* Rb2Br3ClF2 in R3m: r2SCAN total magnetic moment per atom 0.00 Bohr magnetons per atom
* silver bismuth tetraiodide in Imma: r2SCAN+rVV10 total magnetic moment per atom 0.00 Bohr magnetons per atom
* CuPSe in Cmc2_1: r2SCAN total magnetic moment per atom 0.00 Bohr magnetons per atom
* ZrSiI in P4/nmm: r2SCAN+rVV10 total magnetic moment per atom 0.00 Bohr magnetons per atom
* NbPaK2O6 in Fm-3m: r2SCAN+rVV10 total magnetic moment per atom 0.00 Bohr magnetons per atom
* PbGeTeO6 in P312: r2SCAN total magnetic moment per atom 0.00 Bohr magnetons per atom
* InBiAg2S4 in P2/m: r2SCAN total magnetic moment per atom 0.00 Bohr magnetons per atom
* Cd3MgCa2 in P6_3/mmc: r2SCAN total magnetic moment per atom 0.00 Bohr magnetons per atom